DFT results

Task: estimate the PBEsol result for tetragonal Ga4TaNb3O16 (I-42m).
Answer: electron effective mass m* 0.54 m0

Q: What does LDA give for monoclinic H16As3PF4 (Cm)?
A: The electron effective mass m* is 0.60 m0.

Q: What does LDA give for monoclinic In2GaAl2As5 (Cm)?
A: The electron effective mass m* is 0.04 m0.

Q: What does PBEsol+D3(BJ) give for monoclinic Al3InGa2P3As3 (Cm)?
A: The electron effective mass m* is 0.11 m0.